DFT results

Crystal  Symmetry  Case  Method  Remark  Result  observed
Cs3BAs2  C2/c  -  PBEsol+D3(BJ)  -  energy of formation -0.50 eV per atom  -
In$_{2}$NbHf$_{5}$(100)  No. 139  10.8 Å slab  SG4  -  work function 4.01 eV  -
B5P2As2Sb  Imm2  Ga substituting for B (next to 2 As and 2 Sb), 1 in 25  r2SCAN meta-GGA  -  lattice constant a 3.400 Å; lattice constant b 3.395 Å; lattice constant c 24.20 Å; mean distance from the doped site to its 4 nearest neighbours 2.362 Å; change in volume per atom 2.295 %  -
trititanium aluminide(100)  No. 139  3.9 Å slab  HSE06 hybrid DFT  -  density of states within about 0.2 eV of the Fermi level 0.935 states/eV per atom  -
YAl(110)  No. 221  10.1 Å slab  GGA-PBEsol  -  work function 3.33 eV  -
Fe$_{2}$Cs$_{4}$O$_{5}$  No. 15  -  r2SCAN meta-GGA  not the ground state  largest spin moment on one atom 3.729 μB  -
SnZrSe$_{4}$  No. 31  Nb on the Zr site, 1/4 substitution  SG4  doubtful: it includes the strain energy of another functional's geometry  substitution energy 1.33 eV  -
neptunium tribromide  No. 176  -  N12  -  computed band gap 0.33 eV  -
BiCuCaBaO$_{5}$  No. 99  K on the Ca site, 1/4 substitution  GAM  -  density of states within about 0.4 eV of the Fermi level 0.235 states/eV per atom; spin polarisation near the Fermi level -6.68 %; largest spin moment on one atom 0.069 μB  -
Sn$_{5}$La$_{8}$P  No. 82  neutral Sn interstitial, 28-atom cell, μ$_{i}$ = μ$_{i}$(pure element)  HSE06 hybrid DFT  doubtful: it includes the strain energy of another functional's geometry  defect formation energy 1.02 eV  -
ilmenite-type CuVO3  R-3  Ta substituting for Cu, 1 in 8  LDA+U  -  net spin moment of the cell 4 μB; largest spin moment on one atom 0.983 μB  -
hexagonal zinc metatitanate  -  Ru on the Zn site, 1/8 substitution  HSE06 hybrid DFT  -  computed widest gap near the Fermi level 2.429 eV; computed gap between filled and empty levels 2.429 eV  undoped ZnTiO3 (R-3): band gap = 3.06 eV